| compound | system | method | remark | result |
|---|---|---|---|---|
| α-cristobalite SiO2(101) with 4.9 single silanols per nm² | band of the twist of NH2 bonded to N and Ru (mixed with the bend of NH bonded to N and Ru; rock of NH2 bonded to N and Ru; one mode per cell) at the reacting site after the step O-Ru(EtCp)* + N2H4 → O-Ru(NHNH2)* + EtCpH (earlier: Ru(EtCp)(dmpd) binds at O-H and loses dmpd as Hdmpd; dmpd = 2,4-dimethylpentadienyl), 1.6 nm² cell | rev-vdW-DF2 | not checked against measurements; the product may have lower forms | surface-normal component of the infrared intensity per cell 1.5 km/mol |
| otherwise H-covered Si(110) | band of the Si-H stretch of SiH3 bonded to Si (the lower in wavenumber of 2 such; 2 modes per cell) at the reacting site after the step SiH3CH3(g) → SiH3* + CH3* (at two bonded surface atoms (bare Si and bare Si)), 1.3 nm² cell | GGA-PBEsol | not checked against measurements; the product may have lower forms | surface-normal component of the infrared intensity per cell 23 km/mol |
| amorphous InGaZnO4 with 6.9 OH per nm² | band of the antisymmetric Si-O stretch of O bonded to Ga and Si (mixed with the Ga-O stretch of O bonded to Ga and Si; one mode per cell) at the reacting site after the step O-H* + O-SiH2(NEt2)* → (O)2SiH2* + HNEt2 (earlier: SiH2(NEt2)2 binds at O-H and loses NEt2 as HNEt2), 1.2 nm² cell | GGA-PBEsol | not checked against measurements; one small patch, and a learned potential made the glass; the product may have lower forms | surface-normal component of the infrared intensity per cell 3.6 km/mol |
| β-Si3N4(0001) with NH2 and NH coverages of 6.0 and 6.0 nm⁻² | band of the scissor of NH2 bonded to Si (3 modes per cell) at the reacting site before the step N-H* + Mo(NtBu)2(NMe2)2 → N-Mo(NtBu)2(NMe2)* + HNMe2, 1.5 nm² cell | r2SCAN+rVV10 | not checked against measurements | surface-normal component of the infrared intensity per cell 94 km/mol |
| clean Mo(110) surface | band of the C-H stretch of CH3 bonded to C (the higher in wavenumber of 2 such; one mode per cell) at the reacting site before the step Et* → CH2=CH2* + H* (earlier: Et is adsorbed alone), 1.1 nm² cell | GGA-PBEsol | not checked against measurements | surface-normal component of the infrared intensity per cell 4.7 km/mol |
| clean Ru(0001) surface | band of the symmetric stretch of H bonded to Ru and Si (mixed with the antisymmetric stretch of H bonded to Ru and Si; 2 modes per cell) at the reacting site before the step SiH3* → SiH2* + H* (earlier: SiH4 dissociates at its bond to H), 1.0 nm² cell | r2SCAN+rVV10 | not checked against measurements; other bonds also changed, which the equation doesn't show | surface-normal component of the infrared intensity per cell 14 km/mol |
| clean W(110) surface | band of the antisymmetric deformation of CH3 bonded to Si and W (mixed with the umbrella of CH3 bonded to Si and W; the lower in wavenumber of 2 such; 2 modes per cell) at the reacting site after the step SiMe3(NMe2) → SiMe3* + NMe2*, 1.1 nm² cell | GGA-PBEsol | not checked against measurements; the product may have lower forms | surface-normal component of the infrared intensity per cell 0.1 km/mol |
| hydroxyl-covered α-Al2O3(1-102) with terminal OH at 4.1/nm² and bridge-bonded OH at 4.1/nm² | band of the O-H stretch of hydrogen-bonded OH bonded to three Al (the highest in wavenumber of 3 such; one mode per cell) at the reacting site after the step O-H* + SiMe3(NMe2) → O-SiMe3* + HNMe2, 1.2 nm² cell | GGA-PBEsol | not checked against measurements; the product may have lower forms; rough, from few k-points | IR intensity per cell summed over both in-plane directions 2000 km/mol |
| pristine InP(110) | band of the symmetric Hf-Cl stretch of Cl bonded to Hf and In (mixed with the Hf-P stretch of P bonded to Hf and three In; one mode per cell) at the reacting site after the step HfCl4 → HfCl3* + Cl*, 1.5 nm² cell | GGA-PBEsol | not checked against measurements; the product may have lower forms | surface-normal component of the infrared intensity per cell 8.9 km/mol |